Computed values

Ga<sub>3</sub>BP<sub>3</sub>As in Amm2, orthorhombic by rev-vdW-DF2 -> conduction-band effective mass 0.25 m_e